hexagonal Hg$_3$Li(10$\bar{1}$1) slab in P6$_3$/mmc, no. 194, terminated by LiHg over 2 Hg
functional: DFT-r2SCAN
work function φ: 3.69 eV

orthorhombic EuGe$_2$ (europium digermanide) in Cmmm, no. 65, (111) slab, terminated by Ge over Eu
functional: DFT-r2SCAN
work function φ: 3.86 eV

trigonal CuO$_2$Se$_2$Sr$_2$Zn(0001) slab in P3m1, no. 156, terminated by Cu over Se
functional: DFT-r2SCAN
work function φ: 5.56 eV

rhombohedral Al$_3$Dy(0001) slab in R$\bar{3}$m, no. 166, terminated by Dy over 3 Al
functional: DFT-r2SCAN
work function φ: 4.01 eV

SrMg4Pd in Pmma, (001) surface, ending in Sr over 2 Mg
functional: DFT-r2SCAN
work function φ: 2.72 eV

orthorhombic Se$_5$Ta(010) slab in Cmcm, no. 63, terminated by 2 Se over Se
functional: r²SCAN+rVV10
work function φ: 4.38 eV

orthorhombic CuGa$_4$PtSc$_2$(102) slab in Amm2, no. 38, terminated by half a layer of Sc over Sc and Ga
functional: DFT-r2SCAN
work function φ: 3.15 eV

Ba3Mn2WO9 in P-3m1, (0001) surface, ending in half a plane of Mn over Ba
functional: DFT-r2SCAN
work function φ: 2.64 eV

AlB$_2$Fe$_2$ MAB phase(010) slab, terminated by Al over Fe
functional: DFT-r2SCAN
work function φ: 4.01 eV

tetragonal Al$_8$Fe$_4$Sc(101) slab in I4/mmm, no. 139, terminated by Al over Al and Fe$_2$Al$_2$
functional: DFT-r2SCAN
work function φ: 4.20 eV

orthorhombic Nb$_5$O$_{17}$Sr$_5$(110) slab in Pnnm, no. 58, terminated by O (out of Sr$_2$O$_2$) over O (out of Nb$_2$O$_4$), SrO (out of SrO$_2$), O, Sr, Nb, 3 O, Nb (out of NbO) and Sr$_2$O$_2$
functional: DFT-r2SCAN
work function φ: 3.27 eV

ScNi2In in Fm-3m, (111) surface, ending in half a plane of Ni over In
functional: DFT-r2SCAN
work function φ: 4.28 eV

tetragonal CoPd$_8$(301) slab in I4/mmm, no. 139, terminated by CoPd$_8$ over CoPd$_8$
functional: DFT-r2SCAN
work function φ: 5.08 eV

monoclinic Ca$_3$Ga$_4$Ge$_2$(100) slab in C2/m, no. 12, terminated by Ga over Ga
functional: DFT-r2SCAN
work function φ: 3.95 eV

tetragonal In$_3$Zr(101) slab in I4/mmm, no. 139, terminated by half a layer of In over In and Zr
functional: DFT-r2SCAN
work function φ: 4.25 eV

cubic Bi$_3$Sr$_4$(310) slab in I$\bar{4}$3d, no. 220, terminated by half a layer of Sr over SrBi$_2$
functional: r²SCAN+rVV10
work function φ: 3.76 eV

hexagonal Al$_3$C$_6$Zr$_4$(10$\bar{1}$0) slab in P6$_3$/mmc, no. 194, terminated by half a layer of Zr$_4$C$_2$ over Zr$_2$Al$_3$C$_5$
functional: DFT-r2SCAN
work function φ: 3.72 eV

tetragonal Co$_8$Zn(110) slab in I4/mmm, no. 139, terminated by 3 Co over 3 Co
functional: DFT-r2SCAN
work function φ: 4.36 eV

hexagonal InMg$_2$(11$\bar{2}$0) slab in P$\bar{6}$2m, no. 189, terminated by 2 Mg over 3 In
functional: DFT-r2SCAN
work function φ: 3.64 eV

orthorhombic LaZn$_2$(101) slab in Imma, no. 74, terminated by half a layer of Zn over La
functional: DFT-r2SCAN
work function φ: 3.49 eV

Ca2Pd3GaSi4 in P-4m2, (001) surface, ending in Pd over 2 Si
functional: DFT-r2SCAN
work function φ: 4.46 eV

monoclinic C$_2$N$_3$Sc$_8$(001) slab in C2/m, no. 12, terminated by half a layer of N over 3 Sc
functional: DFT-r2SCAN
work function φ: 4.33 eV

Th2Ag in I4/mcm, (101) surface, ending in Th over Ag
functional: DFT-r2SCAN
work function φ: 3.25 eV

orthorhombic B$_2$CaIr$_2$(001) slab in Fddd, no. 70, terminated by Ir over CaB$_2$
functional: DFT-r2SCAN
work function φ: 3.51 eV